crystal	case	functional	remark	result
AlCl3 on α-cristobalite SiO2(101) with 4.9 F/nm²	intact molecule, surface coverage 0.61 nm^-2	rev-vdW-DF2//r²SCAN+rVV10	not checked against measurements; counts from the monomer, though the vapour can be largely dimers	adsorption energy (negative if bound) -0.55 eV
C2H4 adsorbed on Mo(111)	-	rev-vdW-DF2	this method missed its lab check	adsorption energy (negative if bound) -1.56 eV; formation energy (against CH4(g) and H2(g)) 0.80 eV
SiH2(NHtBu)2 adsorbed on bare monoclinic HfO2(-111)	intact molecule, surface coverage 0.76 nm^-2	HSE06-D3//r²SCAN+rVV10	not checked against measurements; at best metastable, as a reacted form is lower in r2SCAN+rVV10	adsorption energy (negative if bound) -2.80 eV
NH3 adsorbed on Ru(0001) precovered with 0.6 cymene per nm²	1.59 nm² cell, cymene: p-cymene	optB88-vdW//rev-vdW-DF2	the same calculation in rev-vdW-DF2 missed its lab check on clean surfaces	adsorption energy (negative if bound) -1.02 eV
C2H4 adsorbed on Si(100)-(2×1), with one NH2 and one H on each dimer, and every NH2 on the same side of the row	coverage 0.85 per nm², intact	HSE06-D3//r²SCAN+rVV10	not checked against measurements; at best metastable, as a reacted form is lower in r2SCAN+rVV10	adsorption energy (negative if bound) -0.23 eV
MgCp2 adsorbed on β-Si3N4(0001) with 6.0 F and 6.0 NH per nm²	intact molecule, surface coverage 0.67 nm^-2	RPBE-D3//r²SCAN+rVV10	not checked against measurements	adsorption energy (negative if bound) -0.46 eV
atomic N adsorbed on amorphous Al2O3 with 7.2 F per nm²	coverage of 0.90 × 10¹⁴ cm⁻²	rev-vdW-DF2//r²SCAN+rVV10	not checked against measurements; one small patch, and a learned potential made the glass; the surface is metastable, as it has a lower form; a bond of the surface opens	adsorption energy (negative if bound) -2.26 eV; adsorption energy (against half a free N2 molecule) 2.89 eV
adsorbed AlF3 on Al-terminated Al3Ti(110)	-	rev-vdW-DF2	this method missed its lab check	adsorption energy (negative if bound) -2.15 eV; formation energy (against Al(s), HF(g) and H2(g)) -5.87 eV